First-principles data

* 1T-tin diselenide (P-3m1, no. 164), Lu_Sn center, 1/9 substitution: DFT-LDA (remark: doubtful: it includes the strain energy of another functional's geometry) ΔE_sub -2.37 eV
* CdI2-type hafnium diselenide, Mo_Hf center, 1/9 substitution: SevenNet-l3i5 (machine-learned potential) (remark: doubtful: it includes the strain energy of another functional's geometry) ΔE_sub 3.05 eV
* ScMnFe4 (F-43m, no. 216), Os_Fe center, 1/16 substitution: DFT (PBEsol) ΔE_sub 0.10 eV
* AgInSe2 (R-3m), Mn substituting for Ag, 1 in 7: rMS-RPBEl (remark: doubtful: it includes the strain energy of another functional's geometry) ΔE_sub -1.16 eV
* La2Au3AgSi4 (P-4m2, no. 115), Pd_Au center (5-fold site), 1/12 substitution: r2SCAN meta-GGA ΔE_sub -0.84 eV
* D022 vanadium trialuminide, Co_V center, 1/9 substitution: r2SCAN meta-GGA ΔE_sub 1.14 eV
* Rb2IrO2F4 (C2/m, no. 12), Se_O center, 1/8 substitution: HSE06 hybrid DFT (remark: doubtful: it includes the strain energy of another functional's geometry) ΔE_sub 1.93 eV
* cesium tetrachloroaluminate (CsAlCl4) (Pnma, no. 62), S_Cl center (site 1 of 3), 1/32 substitution: PET-OMat-S (machine-learned potential) ΔE_sub 2.89 eV